Within r2SCAN, NbTaO5 [P2/m, No. 10] (+2.4% biaxial strain in (001), no Poisson relaxation) is found to have an average nearest-neighbor distance of 1.858 Å, a minimum first-shell distance around O of 1.802 Å and a first-shell O bond distance (max.) of 1.934 Å. Within SevenNet-l3i5 (machine-learned potential), rutile CoF2 (constrained to the MnF2 lattice) is found to have an incompressibility of 37 GPa. As measured, unstrained CoF2 (rutile, P42/mnm) has a bulk modulus of 110.41 GPa (298 K, adiabatic, Hill average from single-crystal elastic constants, ultrasonic pulse). Within PBE, GeHf2O6 [C2, No. 5] ((100) plane strained biaxially by +1.2%) is found to have a cell parameter a of 9.915 Å, a b of 6.100 Å, a unit-cell parameter c of 6.471 Å, a D_calc of 4.462 g/cm^3, an average nearest-neighbor distance of 1.842 Å and a minimum first-shell distance around O of 1.759 Å. GaAl2BAs4 [Pm] was studied in PBE, where its effective mass of electrons equals 0.17 m_e. Within MACE-MPA-0 (machine-learned potential), NiPt2IrSi4 [Pm, No. 6] (remark: without LO-TO splitting) is found to have a highest Γ-point phonon frequency of 410 cm-1. Within vdW-DF-cx, SnW2TaSe3S5 [P3m1, No. 156] ((0001) plane strained biaxially by +2.4%) (remark: doubtful: it includes the strain energy of another functional's geometry) is found to have a strain energy Es of 10.40 meV per atom. PbSnO2 [P4mm] (+1.5% uniaxial strain along [110], other dimensions held) was studied in LDA, where its effective mass of electrons equals 0.25 m_e. CuGaCr4S8 [F-43m] (-2% uniaxial strain along [111]) was studied in PBE (remark: doubtful), where its ⟨ε⊥⟩ equals 0.505 %.